Calculated properties

Task: estimate the HSE result for a (100) film of Zr2Ge (about 10 Å thick, with Sc for the outermost Zr).
Answer: density of states within about 0.2 eV of the Fermi level 0.788 states/eV per atom

Q: What does r²SCAN give for the (010) facet of Sc₅As₄Se (space group Immm) (d_slab = 5.4 Å)?
A: The density of states within about 0.2 eV of the Fermi level is 0.367 states/eV per atom.

Q: What does r²SCAN give for the (100) facet of molybdenum cobalt phosphide MoCoP (space group Pnma) (d_slab = 5.7 Å)?
A: The density of states within about 0.2 eV of the Fermi level is 0.907 states/eV per atom.

Q: What does MS1 give for the (010) facet of Si₃CSn₂ (space group Cm) (d_slab = 5.8 Å)?
A: The density of states within about 0.2 eV of the Fermi level is 0.349 states/eV per atom.